First-principles data

According to DFT (r2SCAN), WMnB (No. 62) has a Fermi-level DOS including spin-orbit effects of 0.32 per eV per atom and a SOC-corrected cohesive energy of 6.02 eV per atom.

According to DFT (r2SCAN), Fe4Ge (No. 2) has a Ge magnetic moment of -0.08 μB.

According to DFT (r2SCAN), NdP5O14 (P21/c) has an E_f of -2.5 eV per atom.

At the r2SCAN shifted to the HSE06 gap level, LaGaOSe2 (No. 29) shows a calculated energy difference ΔE (absorption onset minus band gap) of 0.40 eV, a direct absorption onset at α = 10 μm⁻¹ of 3.72 eV, a 589 nm absorption coefficient due to k-conserving transitions of 0.00 per μm and an ideal solar cell efficiency η (thickness L = 0.5 μm, direct absorption) of 4.2 %.

Measurements on AgF (Fm-3m) find a formation enthalpy of -202.9 kJ/mol (298 K). At the DFT (r2SCAN) level, AgF (No. 11) shows an E_f of -1.1 eV per atom.

According to DFT (r2SCAN), Fe2CoGe (No. 123) has an average Fe Bader charge of 0.26 e, an average Co Bader charge of -0.08 e and an average Ge Bader charge of -0.45 e.

At the DFT (r2SCAN) level, YMg4Pd (Pmma) shows a bandwidth of hyperbolic dispersion of 0.00 eV and an average interband contribution to Im(ε) in the 800–2500 nm range of 43.

At the DFT (r2SCAN) level, La6Co3Te (P21/m) shows a free-carrier plasma frequency of 1.73 eV, a root mean square (RMS) electron velocity on the Fermi surface of 2.18 ×10⁵ m/s, a resistivity–mean free path product (ρλ) of 38.8 ×10⁻¹⁶ Ω m², a minimum plasma frequency of 1.27 eV, a maximum plasma frequency of 2.26 eV and a ρ_0λ along the best axis of 25.6 ×10⁻¹⁶ Ω m².

At the DFT (r2SCAN) level, ThPd2Si2 (I4/mmm) shows a bulk modulus of 155 GPa.

At the r2SCAN+U level, MgMnSnF6 (No. 149) shows a main component V_zz of the EFG tensor at Mg of 0.30 ×10²¹ V/m², an asymmetry parameter of the electric field gradient at Mg of 0.00, a modulus of the magnesium nuclear quadrupole coupling e²Qq/h of 1.43 MHz, a highest ν_NQR(Mg) of 0.429 MHz, a main component V_zz of the EFG tensor at Mn of 2.23 ×10²¹ V/m² and an asymmetry parameter of the electric field gradient at Mn of 0.00.

At the r2SCAN+rVV10 level, TlBi2 (P6/mmm) shows a bandwidth of hyperbolic dispersion of 0.00 eV and an average interband contribution to Im(ε) in the 800–2500 nm range of 35.

At the DFT (r2SCAN) level, Mn6RuPt (No. 123) shows a product of resistivity and electron mean free path along the least favourable axis of 26.2 ×10⁻¹⁶ Ω m² and a transport spin polarization of -26 %.

According to DFT (r2SCAN), Ni3Al2Si (No. 65) has a main component V_zz of the EFG tensor at Al of 1.00 ×10²¹ V/m², an asymmetry parameter of the electric field gradient at Al of 0.18, a modulus of the aluminum nuclear quadrupole coupling e²Qq/h of 3.56 MHz, a highest ν_NQR(Al) of 1.06 MHz, a main component V_zz of the EFG tensor at Si of -0.77 ×10²¹ V/m² and an asymmetry parameter of the electric field gradient at Si of 0.33.

According to DFT (r2SCAN), CuRu2(P2O7)2 (P-1) has a Cu magnetic moment of 0.16 μB.

At the DFT (r2SCAN) level, YbFe2Ge2 (I4/mmm) shows a CIELAB lightness of 74, a CIELAB a* of -1, a b* value of 11 and a chroma C* of 11.

According to DFT (r2SCAN), SrRhN (P42/mmc) (remark: metallic, and in good metals electrons carry most of the heat) has a Pugh ratio (K/G) of 2.12, a v_l of 5.33 km/s, a speed of sound (transverse waves) of 2.87 km/s, an average sound velocity of 3.20 km/s, a Debye temp. of 361 K and a κ_ph,min of 0.88 W/m-K.

At the DFT (r2SCAN) level, CaZrFe2Si2C (No. 8) shows a volume per atom of 15 Å^3/atom.

At the r2SCAN+rVV10 shifted to the HSE06 gap level, Sc2CBr2 (No. 164) shows a RI at 589 nm (polarization ⊥ c) of 3.88 and a refractive index n_c at 589 nm of 2.78.

According to r2SCAN+rVV10, Ag2BiAlSe4 (No. 31) has an E_f of -0.4 eV per atom.

According to DFT (r2SCAN), Ti2IrIn (No. 123) has an average Ti Bader charge of 1.26 e, an average Ir Bader charge of -1.72 e and an average In Bader charge of -0.79 e.

At the r2SCAN+rVV10 shifted to the HSE06 gap level, Pr2GeBr2 (No. 164) shows a long-wavelength index of refraction of 3.61, an optical permittivity ε_opt of 13.1, a 589 nm refractive index of 2.23, a zero-frequency electronic birefringence Δn(0) of 1.183, a birefringence (λ = 589 nm) of 1.576 and a direct absorption onset at α = 1 μm⁻¹ of 0.72 eV.

According to DFT (r2SCAN), La4CoPd (No. 15) has a net spin moment of 0.0 μB per atom.

At the DFT (r2SCAN) level, Fe2Rh5ZnB2 (No. 127) shows a net spin moment of 0.9 μB per atom.

According to hybrid DFT (HSE06), ZnHfN2 (No. 156) has a calculated minimum direct band gap of 3.73 eV, a calculated band gap in the presence of spin-orbit coupling of 3.30 eV and a calculated lowest direct bandgap including spin-orbit interaction of 3.68 eV.